Ag3Au7 in C2/m, (310) surface by r2SCAN → work function 4.78 eV
Fe2Ga3(0001) surface in P-3m1 by r2SCAN → work function 4.48 eV
Hf2N(111) surface in Pnnm by r2SCAN → work function 4.01 eV
SrZnBi2(105) surface in I4/mmm by PBEsol → work function 3.67 eV
VFe2Be(110) surface in Fm-3m by r2SCAN → work function 4.76 eV
VMo4Si3(211) surface in I4/mcm by r2SCAN → work function 4.55 eV
Ir3Sn4(201) surface in Pnma by PBEsol → work function 4.46 eV
La5Ge3(0001) surface in P63/mcm, another cut of the same face by r2SCAN → work function 2.19 eV
BaPt3In2 in P6/mmm, (30-31) surface by r2SCAN → work function 3.43 eV
2H-NbTe2 in P63/mmc, (0001) surface by rev-vdW-DF2 → work function 5.29 eV
Cu6FeTiSe8(100) surface in P-42m by r2SCAN → work function 4.97 eV
NaSr5Tl6 in Immm, (123) surface by r2SCAN → work function 3.06 eV